{"compound": "pristine (0001) facet of α-phase Al2O3", "system": "surface Al atom (bonded to 3 O, and to Cl of the adsorbate; 0.4 Å above the adsorbate-free surface's top heavy atom) beside reacted BCl3 (split into BCl2 (on Al and O) and Cl (on Al)), surface coverage 0.73 nm⁻²", "method": "PBEsol ΔSCF on r2SCAN+rVV10 geometries", "remark": "its lab check passed, but had no case like this; other products may be lower", "ΔBE(Al 2p3/2) vs. the substrate peak [eV]": 0.82}
{"compound": "HfO2", "space_group": "Pca21", "system": "Zr on Hf's site", "method": "DFT-HSE06", "remark": "this charge state isn't settled", "minimum Zr–O interatomic distance in charge state +2 [Å]": 2.00, "magnitude of the Zr displacement from its lattice site for defect charge +2 [Å]": 0.29, "minimum Zr–O interatomic distance in charge state 0 [Å]": 2.02, "magnitude of the Zr displacement from its lattice site for defect charge 0 [Å]": 0.01, "minimum Zr–O interatomic distance in charge state -4 [Å]": 2.08, "magnitude of the Zr displacement from its lattice site for defect charge -4 [Å]": 0.47}
{"compound": "amorphous In-Ga oxide (In:Ga = 1:1)", "system": "H on metal at an O vacancy holding two H (charge 0)", "method": "HSE06 on r2SCAN geometries", "remark": "such values missed their lab check, which had only other elements; a learned potential made the glass; some sites include a lasting rearrangement of the glass", "avg. absolute ²H QCC (C_Q, 8 sites) [MHz]": 0.067, "²H quadrupole coupling e²qQ/h (C_Q), smallest magnitude among 8 sites [MHz]": 0.029, "²H C_Q magnitude (max. of 8 sites) [MHz]": 0.087, "standard deviation (1σ) of the magnitude of the ²H quadrupolar coupling constant C_Q over 8 sites [MHz]": 0.021}
{"compound": "an isolated pair of neutral S and K atoms", "system": "lowest electronic state found, relative to the separate atoms", "method": "scalar-relativistic MP2", "remark": "not checked against measurements", "potential energy of interaction with the atoms 0.15 Å apart [eV]": 10694.9, "potential energy of interaction with the atoms 0.2 Å apart [eV]": 6137.8, "potential energy of interaction with the atoms 0.25 Å apart [eV]": 3897.0, "potential energy of interaction with the atoms 0.3 Å apart [eV]": 2695.8, "potential energy of interaction with the atoms 0.35 Å apart [eV]": 1878.2, "potential energy of interaction with the atoms 0.4 Å apart [eV]": 1329.9}
{"compound": "the gas-phase reaction BF2Cl → BF2 + Cl", "method": "PBE0-D3(BJ)", "length of the B-Cl bond to the dissociating ligand before dissociation [Å]": 1.740, "total Wiberg-Mayer bond order to the leaving ligand": 1.20, "k_rel (relaxed force constant) of the bond undergoing dissociation [N/m]": 381, "Σq_Bader over the atoms of the leaving ligand, reactant state [e]": -0.70, "electronic dissociation energy to unrelaxed fragments [kJ/mol]": 512}
{"compound": "reaction Ta(CH3)* + H* → Ta* + CH4* on N-terminated ε-TaN(10-11)", "method": "r2SCAN+rVV10//rev-vdW-DF2", "remark": "this method puts whole depositions too far uphill", "reaction energy at infinite separation of the adsorbed species [eV]": 1.44}
{"compound": "wurtzite AlN with B on 16.7% of the cation sites", "system": "(0001) film at 0% biaxial strain, one quasi-random Al40B8N48 cell, single domain", "method": "DFT (LDA)", "remark": "not checked against measurements", "stress-form piezoelectric constant (e33) [C/m2]": 1.45, "stress-form piezoelectric constant (e31) [C/m2]": -0.58, "stress-form piezoelectric constant (e15) [C/m2]": -0.24, "piezoelectric stress constant e31,f of a clamped thin film [C/m2]": -1.03}
{"compound": "Ti cluster with 3 atoms on Ru(0001)", "system": "energetically best arrangement flat on the substrate", "method": "r2SCAN+rVV10", "minimum Ti-Ti interatomic distance in the cluster [Å]": 3.20, "shortest interatomic distance to Ru in the surface [Å]": 2.26, "overall charge state of the cluster from Bader charge analysis [e]": 3.07, "cluster net spin magnetic moment from Hirshfeld analysis [μ_B]": 0.0, "metal–support adhesion energy of the whole cluster, with the free cluster held in its adsorbed shape (positive if bound) [eV]": 14.94}
{"compound": "gas-phase ion-pair formation e⁻ + SiMe3(O2CH) → SiMe2(O2CH)⁺ + CH3⁻ + e⁻", "method": "r2SCAN-D4//ωB97X-D3(BJ)", "remark": "not checked against measurements", "reaction threshold energy from thermochemistry at 0 K [eV]": 9.59}
{"compound": "Si (silicon)", "space_group": "Fd-3m", "system": "ordered alloy with Al on 1 of 16 Si sites, neutral Si15Al supercell, space group F-43m, uniaxial tension along [111], all other stress components relaxed", "method": "DFT-r2SCAN", "strain energy at 15% tensile strain [meV per atom]": 192.2, "strain energy at 17.5% tensile strain [meV per atom]": 252.7, "strain energy at 18.8% tensile strain [meV per atom]": 283.7, "strain energy at 20% tensile strain [meV per atom]": 314.6, "strain energy at 21.2% tensile strain [meV per atom]": 345.5, "strain energy at 22.5% tensile strain [meV per atom]": 375.2}
{"compound": "amorphous In-Ga-Zn-O (In:Ga:Zn = 3:1:1)", "system": "O atom (neighbours Ga at 1.88 Å (which has 4 O), In at 2.15 Å (3 O), In at 2.24 Å (5 O), In at 2.52 Å (6 O); 3.09 Å from the defect) at an O vacancy (charge +1; the missing O was bonded to 2 In and 1 Zn; nearest metals In at 1.5 Å, In at 2.5 Å, Zn at 2.7 Å, Ga at 3.2 Å and In at 3.5 Å)", "method": "DFT-r2SCAN", "remark": "not checked against measurements; a learned potential made the glass; this form is never the stable one in HSE06", "A_iso(¹⁷O) [MHz]": -47.5, "principal ¹⁷O hyperfine coupling constant of smallest magnitude [MHz]": -36.3, "intermediate-magnitude principal component of the oxygen-17 hyperfine interaction [MHz]": -36.4, "¹⁷O hyperfine principal value (largest in magnitude) [MHz]": -69.6}
{"compound": "periclase (magnesium oxide)", "system": "Fe atom occupying a Mg lattice site, lowest-energy configuration for each charge state", "method": "DFT-HSE06", "remark": "the supercell may bias an open shell's anisotropy; not checked against measurements", "linear strain dependence of the formation energy under in-plane biaxial tension on (001), defect charge -1, Fermi level pinned at the valence band edge [meV/%]": -71, "strain derivative of the defect formation energy under uniaxial tension along [110], charge state -1, Fermi level at the VBM [meV/%]": -34}
{"compound": "amorphous In-Zn oxide (In:Zn = 2:1)", "system": "O atom (bonded to 2 In and 2 Zn; 3.43 Å from the defect) at an O vacancy holding two H (charge +2; as one H on metal and a hydroxyl; the missing O was bonded to 2 In and 2 Zn; nearest metals In at 2.0 Å, Zn at 2.1 Å, In at 2.7 Å, Zn at 3.3 Å and Zn at 3.4 Å)", "method": "DFT-r2SCAN", "remark": "not checked against measurements; a learned potential made the glass; without the cell's charged background, about 0.2 eV higher per unit of positive charge; with the core hole its sign may differ", "initial-state O 1s core-level binding energy shift relative to the O average in the defect-free film [eV]": -0.01, "initial-state O 1s core-level binding energy shift relative to the same atom in the defect-free structure [eV]": 0.14}
{"compound": "amorphous In-Ga-Zn-O (In:Ga:Zn = 1:1:4)", "system": "O atom (bonded to 1 In, 1 Ga and 1 Zn at 1.81 to 2.14 Å), sample 3, generated by quenching, no defect introduced", "method": "r2SCAN with semicore states", "remark": "such values missed their lab check; a learned potential made the glass", "nuclear quadrupole coupling constant C_Q of ¹⁷O [MHz]": 5.14}
{"compound": "paired Y_Hf and V_O at the 180° DW on (100) in o-Hf0.5Zr0.5O2 (Pca2_1)", "system": "with the tetragonal pattern reversed and the polar layers in register, cations ordered in planes that alternate along c, charge +1, defect at (0, 0, 0) and (-0.25, -0.25, 0.25) of the non-polar parent's cell, 3-fold O site, one defect per 51 Å² of wall, wall moving with oxygen crossing the cation plane", "method": "LDA on r2SCAN+rVV10 geometries", "remark": "not checked against measurements", "Eb of the pristine domain wall (same wall area) [eV]": 0.138}
{"compound": "interstitial H near the interface of Al2O3 on As-terminated In0.5Ga0.5As(001)", "system": "5.0 Å into the amorphous Al2O3 from interface 1, the upper As-terminated (001) face of In0.5Ga0.5As against Al2O3, bonded to 1 O at charge +1, bonded to 2 Al at charge -1", "method": "HISS", "remark": "one site in one model; its depth differs with its charge; the same calculation in HSE06 missed its lab check", "thermodynamic charge-state transition energy (+1/-1) from the valence band top of In0.5Ga0.5As [eV]": 0.09}
{"compound": "the gas-phase dissociative ionization e⁻ + SiCl3(StBu) → SiCl2(StBu)⁺ + Cl + 2 e⁻", "method": "ωB97M-V//ωB97X-D3(BJ)", "remark": "not checked against measurements", "reaction threshold energy from thermochemistry at 0 K [eV]": 11.44}
{"compound": "gas-phase reaction Rh(acac)3 → Rh(acac)2 + acac", "system": "acac: acetylacetonate", "method": "a collision-limit estimate on PBE0-D3(BJ) with Lindemann falloff", "remark": "not checked against measurements", "log10 of an upper bound on the rate constant in s⁻¹ at 300 °C, in 100 Pa of N2": -2.9}
{"compound": "the reaction AlH(CH3)2Cl* → Al(CH3)2Cl* + H* on Al/Sc-terminated Al3Sc(111)", "method": "r2SCAN+rVV10//rev-vdW-DF2", "remark": "the same calculation in rev-vdW-DF2 missed its lab check", "forward activation barrier from the adsorbed reactant [eV]": 0.09}
{"compound": "wurtzite ZnO", "space_group": "P63mc", "system": "Ge on Zn's site, charge +2", "method": "DFT-HSE06", "separation between the germanium atom and each of its 4 nearest oxygen atoms [Å]": 1.79, "Ge–O bond-stretching force constant (4 nearest O neighbours) [eV/Å²]": 17.7}
{"compound": "loss of one H atom from adsorbed BHBr2 to the Mo(111) surface, leaving BBr2* and H*", "method": "r2SCAN+rVV10//rev-vdW-DF2", "remark": "the same calculation in rev-vdW-DF2 missed its lab check; only an estimate, as no saddle converged; a reactant or product has no intact minimum; further bonds break past the saddle", "forward activation barrier from the adsorbed reactant [eV]": 0.72, "transition-state energy relative to the gas-phase reactant [eV]": -2.49}
{"compound": "zinc-blende indium antimonide", "system": "Cl in an interstitial position, atoms exchanged with reservoirs of the pure elements", "method": "r2SCAN+rVV10 with HSE06 band edges", "remark": "an unsure finite-size correction; a lower state may be missing; not checked against measurements", "formation energy with the Fermi level at midgap [eV]": -0.16, "thermodynamically stable charge state at EF = E_VBM + Eg/2 [e]": 1}
{"compound": "clean Pt(111)", "system": "one impact of a neutral 6.8 eV Xe atom, incidence angle 30° from the surface normal, impact parameters 1.24 and 1.32 Å to two top-layer Pt atoms, slab at 0 K, depth measured from the topmost host atom, positive inward", "method": "r2SCAN molecular dynamics", "remark": "one trajectory, not a mean", "kinetic energy of the impinging particle at a simulation time of 1.3 fs [eV]": 6.86, "kinetic energy of the impinging particle at a simulation time of 24 fs [eV]": 6.91, "kinetic energy of the impinging particle at a simulation time of 44.4 fs [eV]": 6.92, "kinetic energy of the impinging particle at a simulation time of 64.9 fs [eV]": 6.56, "kinetic energy of the impinging particle at a simulation time of 87.6 fs [eV]": 3.34, "kinetic energy of the impinging particle at a simulation time of 93 fs [eV]": 2.61}
{"compound": "breakup of surface-bound TiNF3 into surface-bound TiF3 and N fragments on (100)-oriented, N/Ti-terminated TiN", "method": "rev-vdW-DF2", "remark": "the saddle has no imaginary mode on a rigid slab", "length of the breaking Ti-N bond in the transition state [Å]": 2.79, "net Bader charge on the adsorbate in the activated complex [e]": -0.94, "ZPE difference between transition state and initial state [eV]": -0.03}
{"compound": "F atom transfer from adsorbed SiF2N(CH3)2 to the Si-terminated C54-TiSi2(111) surface, leaving SiFN(CH3)2*", "method": "RPBE//rev-vdW-DF2", "remark": "not checked against measurements", "reaction energy at infinite separation of the adsorbed species [eV]": 0.69}
{"compound": "monolayer MoS2 with 1.4 × 10¹⁴ cm⁻² of adsorbed fluorine", "system": "removal of one surface atom as SF2(g), 1.40 nm² surface cell", "method": "r2SCAN+rVV10", "remark": "not checked against measurements; an upper bound", "energy cost of removal at the easiest site found, with any ligands abstracted from the surface [eV]": 1.93}
{"compound": "gaseous MoF5(NH2)⁻", "system": "doublet, anion of: amidopentafluoromolybdenum", "method": "ωB97X-D3(BJ)", "largest ∠F–Mo–N [degrees]": 180}
{"compound": "β-gallium oxide", "system": "As atom occupying an O lattice site, O site surrounded by 3 Ga atoms averaging 1.91 Å away, m_tot(q = 0) = 1 μB, m_tot(q = -1) = 0 μB", "method": "HISS", "remark": "one charge is never the lowest (negative U); such values missed their lab check", "classical (Franck-Condon) emission energy for radiative electron capture at charge 0 [eV]": 0.58, "Franck-Condon photoionization energy for electron release from charge -1 [eV]": 2.95}
{"compound": "aqueous cleavage of the Si-O bond of Si(OSi(OH)3)F2-OSi(OH)3 (a cluster model of SiO2) by F⁻", "system": "3 extra explicit H2O, [etchant] = 1 M, associative pathway", "method": "r2SCAN-D4/SMD//B3LYP-D4", "remark": "this method missed its lab check; the change with temperature is unreliable", "lg(k/s⁻¹) per bond from Eyring theory at 80 °C and c(etchant) = 1 mol/L": 6.2}
{"compound": "wurtzite AlN with Ca on 16.7% of the cation sites and Zr on 16.7% of the cation sites", "system": "(0001) film at -2% biaxial strain, one quasi-random Al32Ca8Zr8N48 cell", "method": "r2SCAN+rVV10", "remark": "not checked against measurements", "ε11^S (static, ⊥ c)": 10.17, "ε∥(0) for E ∥ c at fixed strain": 12.36}
{"compound": "gas-phase abstraction from SiCl4 by SiH3 to form SiCl3 and SiH3Cl", "method": "transition-state theory with Eckart tunneling on ωB97M-V//ωB97X-D3(BJ)", "decadic logarithm of the reaction rate constant in cm³ per molecule per second at 100 °C in the high-pressure limit": -22.1, "decadic logarithm of the reaction rate constant in cm³ per molecule per second at 200 °C in the high-pressure limit": -20.0, "decadic logarithm of the reaction rate constant in cm³ per molecule per second at 300 °C in the high-pressure limit": -18.6, "decadic logarithm of the reaction rate constant in cm³ per molecule per second at 400 °C in the high-pressure limit": -17.6}
{"compound": "bare W(110)", "system": "reaction Hf(NMe2)4 → C8H23HfN4* + H* (by C-H scission; Hf(NMe2)4 = tetrakis(dimethylamido)hafnium) at a full inhibitor layer of butylamine (bound by BuNH2 → C4H10N* + ½ H2; 6.1 per nm²), 1.48 nm² cell, gas at 10 Pa", "method": "transition-state theory on rev-vdW-DF2//r2SCAN+rVV10", "remark": "not checked against measurements; from a constrained structure, not a true saddle; the final products' energy is unknown; the inhibitors move aside, over an unknown barrier; with estimated vibrations", "log10 of the net rate per site in s⁻¹ at 150 °C, for this reaction in the absence of competing ones": -86.0, "log10 of the net rate per site in s⁻¹ at 250 °C, for this reaction in the absence of competing ones": -70.8, "log10 of the net rate per site in s⁻¹ at 350 °C, for this reaction in the absence of competing ones": -60.5}